{"formula": "WN", "sg": "P63mc", "case": "Sb substituting for W, 1 in 18", "xc": "r²SCAN", "density of electronic states g(E) within roughly 0.4 eV on either side of the Fermi level [states/eV per atom]": 0.491}